According to r²SCAN-D4//ωB97X-D3(BJ), the gas-phase electron-impact dissociative ionization GaO$_{2}$ + e⁻ → O⁺ + GaO + 2e⁻ (remark: not checked against measurements) has a thermochemical threshold at 0 K of 17.04 eV.

According to r²SCAN-D4//ωB97X-D3(BJ), the gas-phase dissociative ionization e⁻ + NMe2 → NMe⁺ (rearranged) + CH3 + 2 e⁻ (parent molecule: dimethylaminyl radical) (remark: not checked against measurements) has a thermochemical threshold at 0 K of 10.51 eV.

At the PBE0-D3(BJ)//ωB97X-D3(BJ) level, the gas-phase dissociative ionization e⁻ + Mo(EtCp)(CO)2 → Mo(CO)2 + EtCp⁺ + 2 e⁻ (remark: not checked against measurements; a ground state's spin is unsure) shows a thermochemical threshold at 0 K of 12.13 eV.

According to ωB97M-V//ωB97X-D3(BJ), the gas-phase ion-pair formation e⁻ + ZnMeEt → ZnMe⁻ + C2H5⁺ + e⁻ (remark: not checked against measurements) has a thermochemical threshold at 0 K of 10.07 eV.

According to ωB97M-V//ωB97X-D3(BJ), the gas-phase dissociative electron attachment e⁻ + RuMeCl → RuCl⁻ + CH3 (remark: not checked against measurements; a ground state's spin is unsure) has a thermochemical threshold at 0 K of 0.82 eV.

At the PBE0-D3(BJ)//ωB97X-D3(BJ) level, the gas-phase ion-pair formation e⁻ + Fe(CO)4(NCMe) → Fe(CO)4⁻ + MeCN⁺ + e⁻ (NCMe: acetonitrile) (remark: not checked against measurements; the double hybrid and the other functionals disagree) shows a thermochemical threshold at 0 K of 10.53 eV.

At the CCSD(T)//ωB97X-D3(BJ) level, the gas-phase dissociative ionization e⁻ + TeH(NHMe) → Te(NHMe) + H⁺ + 2 e⁻ (remark: not checked against measurements) shows a thermochemical threshold at 0 K of 16.19 eV.

At the PBE0-D3(BJ)//ωB97X-D3(BJ) level, the gas-phase electron-impact dissociative ionization BBr$_{3}$ + e⁻ → Br⁺ + BBr$_{2}$ + 2e⁻ (remark: not checked against measurements) shows a thermochemical threshold at 0 K of 15.94 eV.

According to ωB97M-V//ωB97X-D3(BJ), the reaction ReO$_{2}$Cl$_{3}$(g) + e⁻ → ReOCl$_{3}$(g) + O⁻(g) (remark: not checked against measurements) has a thermochemical threshold at 0 K of 2.73 eV.

At the B2GP-PLYP-D3(BJ)//ωB97X-D3(BJ) level, the gas-phase dissociative electron attachment e⁻ + SnMe2(NH2) → SnMe(NH2)⁻ + CH3 (remark: not checked against measurements) shows a thermochemical threshold at 0 K of 0.84 eV.

According to PBE0-D3(BJ)//ωB97X-D3(BJ), the SH⁻ + Sn(SH)$_{2}$ fragmentation channel in DEA to gaseous Sn(SH)$_{3}$ (remark: not checked against measurements) has a thermochemical threshold at 0 K of -0.85 eV.

According to r²SCAN-D4//ωB97X-D3(BJ), the gas-phase dissociative ionization e⁻ + HfCl3(OSiMe3) → HfCl2(OSiMe3)⁺ (rearranged) + Cl + 2 e⁻ (remark: not checked against measurements) has a thermochemical threshold at 0 K of 11.78 eV.

According to PBE0-D3(BJ)//ωB97X-D3(BJ), the gas-phase ion-pair formation e⁻ + InMe(NMe3) → InMe⁻ + NMe3⁺ + e⁻ (remark: not checked against measurements) has a thermochemical threshold at 0 K of 7.81 eV.

At the PBE0-D3(BJ)//ωB97X-D3(BJ) level, the gas-phase dissociative electron attachment e⁻ + InMe2Et → InMeEt⁻ + CH3 (remark: not checked against measurements) shows a thermochemical threshold at 0 K of 1.41 eV.

According to ωB97M-V//ωB97X-D3(BJ), the gas-phase ion-pair formation e⁻ + GeH2(CO) → GeH(CO)⁺ + H⁻ + e⁻ (remark: not checked against measurements) has a thermochemical threshold at 0 K of 9.56 eV.

At the PBE0-D3(BJ)//ωB97X-D3(BJ) level, the gas-phase dissociative electron attachment e⁻ + SnMe3(vinyl) → SnMe3⁻ + C2H3 (remark: not checked against measurements) shows a thermochemical threshold at 0 K of 1.72 eV.

At the CCSD(T)//ωB97X-D3(BJ) level, dissociative electron attachment to gas-phase Mo(OH)$_{4}$ producing Mo(OH)$_{3}$⁻ and OH (remark: not checked against measurements; spin-contaminated) shows a thermochemical threshold at 0 K of 2.73 eV.

According to PBE0-D3(BJ)//ωB97X-D3(BJ), O⁻ formation from gaseous IrO$_{3}$ by electron-induced ion-pair dissociation, leaving IrO$_{2}$⁺ (remark: not checked against measurements; the double hybrid and the other functionals disagree) has a thermochemical threshold at 0 K of 13.59 eV.

At the B2GP-PLYP-D3(BJ)//ωB97X-D3(BJ) level, the gas-phase ion-pair formation e⁻ + GaMe3(NMe3) → GaMe2(NMe3)⁺ + CH3⁻ + e⁻ (remark: not checked against measurements) shows a thermochemical threshold at 0 K of 8.01 eV.

At the r²SCAN-D4//ωB97X-D3(BJ) level, the gas-phase ion-pair formation e⁻ + BBr3(OMe2) → BBr3⁻ + Me2O⁺ + e⁻ (remark: not checked against measurements) shows a thermochemical threshold at 0 K of 8.92 eV.

According to CCSD(T)//ωB97X-D3(BJ), the gas-phase dissociative electron attachment e⁻ + Re(OMe) → Re + OCH3⁻ (remark: not checked against measurements) has a thermochemical threshold at 0 K of 1.18 eV.

According to r²SCAN-D4//ωB97X-D3(BJ), the gas-phase dissociative electron attachment e⁻ + MoOCl(NEt2) → MoO(NEt2) + Cl⁻ (remark: not checked against measurements; a ground state's spin is unsure) has a thermochemical threshold at 0 K of 0.89 eV.

At the ωB97M-V//ωB97X-D3(BJ) level, dissociative electron capture by gaseous HfCl(OH)$_{2}$ to give Hf(OH)$_{2}$⁻ and atomic chlorine (remark: not checked against measurements) shows a thermochemical threshold at 0 K of 4.93 eV.

At the B2GP-PLYP-D3(BJ)//ωB97X-D3(BJ) level, the gas-phase dissociative electron attachment e⁻ + GeF2(NH2) → GeF(NH2) + F⁻ (remark: not checked against measurements) shows a thermochemical threshold at 0 K of -0.24 eV.

According to ωB97M-V//ωB97X-D3(BJ), F⁻ formation from gaseous ClF$_{5}$ by electron-induced ion-pair dissociation, leaving ClF$_{4}$⁺ (remark: not checked against measurements) has a thermochemical threshold at 0 K of 9.41 eV.

At the B2GP-PLYP-D3(BJ)//ωB97X-D3(BJ) level, F-atom loss on electron ionization of gaseous CF$_{2}$ClCF$_{2}$Cl (products: CF$_{2}$ClCFCl⁺ + F + 2 e⁻) (parent molecule: 1,2-dichlorotetrafluoroethane) (remark: this method's mean absolute error is over its lab check's limit) shows a thermochemical threshold at 0 K of 13.51 eV.

According to PBE0-D3(BJ)//ωB97X-D3(BJ), the OH⁻ + GeF fragmentation channel in DEA to gaseous GeF(OH) (remark: not checked against measurements) has a thermochemical threshold at 0 K of 2.92 eV.

According to B2GP-PLYP-D3(BJ)//ωB97X-D3(BJ), the gas-phase ion-pair formation e⁻ + Ta(NtBu)(NMe2)3 → Ta(NMe2)3⁺ + NtBu⁻ + e⁻ (remark: not checked against measurements) has a thermochemical threshold at 0 K of 11.06 eV.

At the B2GP-PLYP-D3(BJ)//ωB97X-D3(BJ) level, the gas-phase dissociative electron attachment e⁻ + SeCl(NEtMe) → Se(NEtMe)⁻ + Cl (remark: not checked against measurements) shows a thermochemical threshold at 0 K of 1.09 eV.

At the PBE0-D3(BJ)//ωB97X-D3(BJ) level, the gas-phase ion-pair formation e⁻ + ZrCl2(NEt2) → ZrCl2⁻ + NEt2⁺ (rearranged) + e⁻ (remark: not checked against measurements) shows a thermochemical threshold at 0 K of 7.90 eV.

According to PBE0-D3(BJ)//ωB97X-D3(BJ), the gas-phase dissociative ionization e⁻ + SnCl3(NEtMe) → SnCl2(NEtMe)⁺ + Cl + 2 e⁻ (remark: not checked against measurements) has a thermochemical threshold at 0 K of 11.11 eV.

At the PBE0-D3(BJ)//ωB97X-D3(BJ) level, the gas-phase electron-impact dissociative ionization SnCl$_{3}$(OCH$_{2}$CF$_{3}$) + e⁻ → OCH$_{2}$CF$_{3}$⁺ (rearranged) + SnCl$_{3}$ + 2e⁻ (remark: not checked against measurements) shows a thermochemical threshold at 0 K of 10.87 eV.